Task: estimate the r²SCAN result for CuGa₂SeS₃ in P1.
Answer: energy of formation -0.60 eV/atom

Q: What does r²SCAN give for SrAg in Cmcm?
A: The mean Bader basin volume (Sr) is 23.5 Å³ and the mean Bader basin volume (Ag) is 39.8 Å³.